DFT results

According to HSE06+BSE, scandium orthovanadate (Cmcm, no. 63) has an electron–hole binding energy of the lowest direct excitonic state of 0.983 eV, an optical gap (lowest bright exciton) of 3.773 eV and a refractive index at λ = 589 nm from the Bethe–Salpeter equation of 2.193. According to HSE06+BSE, LuSi2TaO8 (I-4) (remark: doubtful) has an electron–hole binding energy of the lowest direct excitonic state of 0.945 eV, an optical gap (lowest bright exciton) of 4.222 eV and a refractive index at λ = 589 nm from the Bethe–Salpeter equation of 2.145. At the HSE06+BSE level, gallium(III) arsenate (I-4, no. 82) shows an electron–hole binding energy of the lowest direct excitonic state of 1.490 eV, an optical gap (lowest bright exciton) of 4.316 eV and a refractive index at λ = 589 nm from the Bethe–Salpeter equation of 1.780. At the HSE06+BSE level, RbHCl<sub>2</sub> (I4/mcm, no. 140) shows an electron–hole binding energy of the lowest direct excitonic state of 0.993 eV, an optical gap (lowest bright exciton) of 5.752 eV and a refractive index at λ = 589 nm from the Bethe–Salpeter equation of 1.757. At the evGW+BSE level, Li2YScI8 (C2/m) shows an electron–hole binding energy of the lowest direct excitonic state of 0.874 eV, an optical gap (lowest bright exciton) of 4.075 eV and a refractive index at λ = 589 nm from the Bethe–Salpeter equation of 1.987. According to HSE06+BSE, w-boron nitride (ε_[1-100] = -2.4%, uniaxial) has an electron–hole binding energy of the lowest direct excitonic state of 0.443 eV and a refractive index at λ = 589 nm from the Bethe–Salpeter equation of 2.191. In the lab, unstrained BN (hexagonal, P63/mmc) shows an exciton binding energy of 0.13 eV. In the lab, unstrained BN (zincblende, F-43m) shows a refractive index of 2.1 (300 K). According to HSE06+BSE, CsLiSeO<sub>4</sub> (F-43m, no. 216) has an electron–hole binding energy of the lowest direct excitonic state of 2.536 eV, an optical gap (lowest bright exciton) of 5.217 eV and a refractive index at λ = 589 nm from the Bethe–Salpeter equation of 1.628. According to HSE06+BSE, indium orthotantalate (Pnc2, no. 30) has an electron–hole binding energy of the lowest direct excitonic state of 0.589 eV, an optical gap (lowest bright exciton) of 4.686 eV and a refractive index at λ = 589 nm from the Bethe–Salpeter equation of 2.171.